Simulation summary

* VZn3 (Fmmm): PBEsol+SOC total magnetic moment per atom 0.55 μ_B/atom
* Ca2AlSi (Amm2): GGA-PBEsol cell volume per atom 25.2 A^3/atom
* rhombohedral KScTe2 (R-3m, No. 166): r²SCAN+D3(BJ)-ATM lowest Γ-point phonon frequency excluding acoustic modes (imaginary reported as negative) 94.77 cm⁻¹, orientationally averaged electronic relative permittivity ε_r,∞ 7.118, static refractive index n(0) averaged over directions 2.668
* orthorhombic ZnAlNO (Pca2_1, No. 29): SevenNet-l3i5 (machine-learned potential) formation energy from the elements -1.50 eV per atom
* orthorhombic Li3Lu2ScPt3Sn3 (Imm2, No. 44): GGA-PBEsol cell volume per atom 17.4 A^3/atom
* BaCaAsF (P4/nmm): HSE (remark: without LO-TO splitting) maximum zone-center phonon frequency (no LO-TO splitting) 258 cm⁻¹
* Sr5CaO6 (C2/m): GGA-PBEsol (remark: without LO-TO splitting) maximum zone-center phonon frequency (no LO-TO splitting) 434 cm⁻¹
* tetragonal RaNaSF (P4/nmm, No. 129): PET-MAD-S 1.6 (machine-learned potential) compression modulus 42 GPa
* hexagonal ZrTi2N3 (P-6m2, No. 187): GGA-PBEsol (remark: doubtful) bulk resistivity at room temperature 17.5 μΩ-cm
* Pt8Ni2ZnHg (I4/mmm): WC total magnetic moment per atom 0.24 μ_B/atom
* orthorhombic InGa3Al2P6 (Pmm2, No. 25): TASK direction-averaged hole mass m_h (harmonic mean) 0.387 m0
* trigonal MgAs2O6 (P-31m, No. 162): MS2 direction-averaged hole mass m_h (harmonic mean) 2.748 m0